Computed values

CsK3O(NO2)2 [No. 71] by DFT-r2SCAN -> computed electronic band gap 0.0 eV
Hg3Se2Br2 [No. 199] by r2SCAN+D4 -> computed electronic band gap 2.1 eV; vs lab value: Hg3Se2Br2 (C2/m): band gap = 2.22 eV (direct)
YbClF [No. 129] by PBE0 -> computed electronic band gap 4.0 eV
K2TlAg3S3 [Cmcm] by DFT-HSE06 -> computed electronic band gap 2.2 eV
Th2AlAs [No. 63] by DFT-HSE06 -> computed electronic band gap 0.0 eV
tin(IV) sulfide [No. 227] by DFT-HSE06 -> computed electronic band gap 2.1 eV; vs lab value: SnS2 (phase not stated): band gap = 2.18 eV (bulk)
Li2ScInBr6 [No. 4] by r2SCAN+rVV10 -> computed electronic band gap 2.3 eV
KBiCl2F6 [No. 194] by GW (G0W0 from HSE06) -> computed electronic band gap 6.0 eV
K3Fe4S8 [No. 5] by DFT-r2SCAN -> computed electronic band gap 0.0 eV
Ba2PN3 [Cmcm] by DFT-PBE -> computed electronic band gap 1.6 eV
Ag2PdCl6 [P312] by DFT-HSE06 -> computed electronic band gap 0.8 eV
Sr2CoO3F [No. 65] by DFT-r2SCAN -> computed electronic band gap 0.5 eV
BaY2TiO6 [No. 4] by DFT-HSE06 -> computed electronic band gap 5.2 eV
osmium ditelluride [No. 58] by DFT-HSE06 -> computed electronic band gap 1.1 eV
barium diselenide [No. 15] by DFT-HSE06 -> computed electronic band gap 1.6 eV
2H-AuAlO2 [P63/mmc] by HSE06+D3 -> computed electronic band gap 1.9 eV